LDA predicts that yttrium oxide chloride (YOCl) [P4/nmm] has a theoretical minimum direct band gap of 4.700 eV.